Calculated properties

| Compound | Symmetry | Case | Functional | Remark | Result | experiment |
|---|---|---|---|---|---|---|
| SrRuAlO₆ (11-20) | P312 | 5.0 Å thick film | HSE06 hybrid DFT | - | largest spin moment on one atom 0.430 μB | - |
| MoZnO₄ | - | B substitutional on Zn in a sheet, site fraction 1/6 | HISS | doubtful | ionization potential 6.88 eV | - |
| zinc-blende MgSe | F-43m | - | r2SCAN50 | - | calculated widest gap near the Fermi level 6.368 eV; calculated gap between filled and empty levels 6.368 eV | band gap 4.0 eV (zincblende) |
| Ga₄AlN₂As₃ (11-20) | R3m | 3.7 Å thick film | HISS | - | calculated band gap 2.96 eV | - |
| YTaAl (100) | P4/nmm | 10.1 Å thick film | vdW-DF | - | work function 3.06 eV | - |
| ordered Ga₀.₅Al₀.₅As₀.₂₅Sb₀.₇₅ | Pm | Sb_As⁰ defect (next to 1 Al and 3 Ga), 32-atom host supercell, chemical potentials taken from the elemental phases | MACE-MPA-0 (machine-learned potential) | - | defect formation energy 0.35 eV | - |
| SrPtH₄ (001) | Immm | 14.0 Å thick film | WC | doubtful: it includes the strain energy of another functional's geometry | surface energy 0.27 J/m² | - |
| LuSbO₄ | P4/nbm | - | DFT (PBEsol) | - | mean electron mass 0.32 electron masses | - |
| CaPt₂AlGe | P4/nmm | Ge_Al⁰ defect, 30-atom host supercell | N12 | - | density of states within about 0.4 eV of the Fermi level 0.524 states/eV per atom | - |
| MgFeF4 | C2/c | (001) surface, 3.6 Å film | r2SCAN meta-GGA | - | electron affinity 4.05 eV | - |
| Hf₄InN | P2/m | - | PET-OMat-S (machine-learned potential) | - | energy of formation -0.69 eV per atom | - |
| Rh₂PtNiAl₄ | R-3m | V_Rh⁰ defect, 32-atom host supercell | r2SCAN meta-GGA | - | density of states within about 0.4 eV of the Fermi level 0.419 states/eV per atom | - |
| TaIr3 | R-3m | (0001) surface, 4.5 Å film | r2SCAN+SOC | doubtful: it includes the strain energy of another functional's geometry | surface energy 2.72 J/m² | - |
| CdSe | P42/mnm | (110) surface, 7.9 Å film | HSE06 hybrid DFT | - | calculated band gap 2.40 eV | bulk CdSe (α, P63mc): band gap 1.74 eV (298 K) |
| Mg5Zn | R32 | (10-10) surface, 9.2 Å film | HSE06 hybrid DFT | - | work function 3.68 eV | - |
| CsRbPdSe₂ (010) | Imm2 | 15.2 Å thick film | HSE06 hybrid DFT | - | calculated band gap 1.43 eV | - |
| Ag₂CuSnSe₄ | I-42m | - | r2SCAN+D3(BJ) | - | energy of formation -0.23 eV per atom | - |
| FrCoF₃ | P6₃/mmc | V_Fr⁰ defect, 30-atom host supercell | DFT (PBEsol) | - | density of states within about 0.4 eV of the Fermi level 0.568 states/eV per atom; spin polarisation near the Fermi level -99.97 %; net spin moment of the cell 19 μB; largest spin moment on one atom 2.670 μB | - |
| NbW (010) | Cmmm | 6.8 Å thick film | SevenNet-0 (machine-learned potential) | - | surface energy 3.12 J/m² | - |
| Fe₄Pt₄Ni₅ | P-1 | V_Fe⁰ defect, 26-atom host supercell, chemical potentials taken from the elemental phases | r2SCAN meta-GGA | - | defect formation energy 1.79 eV | - |
| ZrTa2Nb3 | P4/mmm | neutral N interstitial, 24-atom cell, from the pure elements | PET-MAD-S 1.6 (machine-learned potential) | - | defect formation energy -3.78 eV | - |
| Ni₆Zn₂C | Fm-3m | Ni_Zn⁰ defect, 36-atom host supercell, chemical potentials taken from the elemental phases | HSE06 hybrid DFT | doubtful: it includes the strain energy of another functional's geometry | defect formation energy 1.64 eV | - |
| ordered In₀.₇₅Al₀.₂₅P₀.₆₂₅As₀.₃₇₅ | P1 | Sn_P defect (site 3 of 5), 1 of 10 replaced | r2SCAN+D3(BJ)-ATM | doubtful: it includes the strain energy of another functional's geometry | substitution energy 1.83 eV | - |
| MgCuHfO₄ | Imma | - | SOGGA | - | net moment 0.14 μB per atom | - |